Simulation summary

According to r2SCAN, Ag7PdF12 (space group R-3) has a d ln M/d ln V of -0.65 and a bulk modulus of 32.2 GPa. At the r²SCAN+U level, NiZnGe2O6 (space group C2/c) shows a d ln M/d ln V of 0.01 and a bulk modulus of 114 GPa. At the r2SCAN level, Co8TaZr3 (space group R3m) shows a d ln M/d ln V of 1.70 and a bulk modulus of 181 GPa. According to r2SCAN, Cr2YB6 (space group Immm) has a d ln M/d ln V of 6.76 and a bulk modulus of 202 GPa.